{"compound": "CsUCuSe₃", "space_group": "Cmcm, #63", "system": "+0.5% biaxial strain in the (100) plane", "method": "SevenNet-l3i5 (machine-learned potential)", "strain energy E_s [meV atom⁻¹]": 0.263, "average of the two in-plane principal stresses (tension taken as positive) [GPa]": 0.276}
{"compound": "Ag₅Cu₃", "space_group": "I4mm, #107", "system": "-1% uniaxial strain along [100]", "method": "PET-OMAD-S (machine-learned potential)", "strain energy E_s [meV atom⁻¹]": 0.386, "axial stress under uniaxial loading (tensile positive) [GPa]": -0.785}
{"compound": "Mg₅NiIn", "space_group": "P4/mmm, #123", "system": "+1.5% biaxial strain in the (001) plane", "method": "PET-OMat-S (machine-learned potential)", "strain energy E_s [meV atom⁻¹]": 1.854, "average of the two in-plane principal stresses (tension taken as positive) [GPa]": 0.935}
{"compound": "B2 CoFe", "system": "+1.6% uniaxial strain along [001], other dimensions held", "method": "PET-OMat-S (machine-learned potential)", "strain energy E_s [meV atom⁻¹]": 2.054, "axial stress under uniaxial loading (tensile positive) [GPa]": 3.583}
{"compound": "HgInTeI", "space_group": "P3m1, #156", "system": "-1.6% biaxial strain in the (0001) plane", "method": "MACE-MPA-0+D3(BJ) (machine-learned potential)", "strain energy E_s [meV atom⁻¹]": 2.770, "average of the two in-plane principal stresses (tension taken as positive) [GPa]": -0.774}
{"compound": "MnPd5Si", "space_group": "P4/mmm", "system": "+3.6% biaxial strain in the (001) plane", "method": "MACE-MPA-0 (machine-learned potential)", "strain energy E_s [meV atom⁻¹]": 24.31, "average of the two in-plane principal stresses (tension taken as positive) [GPa]": 6.481}
{"compound": "carbon", "space_group": "R-3m, #166", "system": "-0.5% uniaxial strain along [0001]", "method": "vdW-DF3-opt1", "strain energy E_s [meV atom⁻¹]": 0.109, "axial stress under uniaxial loading (tensile positive) [GPa]": -0.205}
{"compound": "MoOs3", "space_group": "Pmmn", "system": "+0.75% biaxial strain in the (100) plane", "method": "PET-OMAD-S (machine-learned potential)", "strain energy E_s [meV atom⁻¹]": 3.757, "average of the two in-plane principal stresses (tension taken as positive) [GPa]": 5.378}
{"compound": "Pb₆CdSnSe₈", "space_group": "P2/m, #10", "system": "-0.5% uniaxial strain along [100]", "method": "PET-OMAD-S (machine-learned potential)", "strain energy E_s [meV atom⁻¹]": 0.084, "axial stress under uniaxial loading (tensile positive) [GPa]": -0.190}
{"compound": "titanite-type CaGe2O5", "space_group": "C2/c", "system": "+2.4% biaxial strain in the (100) plane, other dimensions held", "method": "PET-OMat-S+D3(BJ) (machine-learned potential)", "strain energy E_s [meV atom⁻¹]": 13.30, "average of the two in-plane principal stresses (tension taken as positive) [GPa]": 7.263}
{"compound": "A15 V3Pt", "space_group": "Pm-3n", "system": "-3% uniaxial strain along [111], other dimensions held", "method": "MEAM (force field)", "strain energy E_s [meV atom⁻¹]": 11.42, "axial stress under uniaxial loading (tensile positive) [GPa]": -8.947}
{"compound": "β-InSe", "space_group": "P63/mmc", "system": "+1% biaxial strain in the (0001) plane", "method": "r²SCAN+D3(BJ)", "strain energy E_s [meV atom⁻¹]": 1.473, "average of the two in-plane principal stresses (tension taken as positive) [GPa]": 0.815}